Formula & Theory & Remark & Thermochemical onset at 0 K [eV] \\
\hline
gas-phase dissociative ionization e⁻ + AlMe(OSiH3) → AlMe + SiH3O⁺ (rearranged) + 2 e⁻ & ωB97M-V//ωB97X-D3(BJ) & not checked against measurements & 10.23 \\
the gas-phase dissociative ionization e⁻ + Co(CO)(NO)(PH3) → Co(NO)(PH3) + CO⁺ + 2 e⁻ & PBE0-D3(BJ)//ωB97X-D3(BJ) & not checked against measurements & 15.62 \\